Computed values

YGe4 (Cmmm)
functional: r2SCAN, for the best-conducting or the mean polarisation
lowest plasmon resonance energy (max-conductivity or avg. polarization): 16.39 eV

In4S5 (C2/m)
functional: r2SCAN+rVV10, for the best-conducting or the mean polarisation
lowest plasmon resonance energy (max-conductivity or avg. polarization): 1.84 eV

Mg13GeO12 (P4/nmm)
functional: r2SCAN, for the best-conducting or the mean polarisation
lowest plasmon resonance energy (max-conductivity or avg. polarization): 1.93 eV

Mn3Y2PbTe14 (P4mm), wavelength: 633, thickness: 10
functional: r2SCAN+rVV10, for the best-conducting or the mean polarisation
lowest plasmon resonance energy (max-conductivity or avg. polarization): 2.16 eV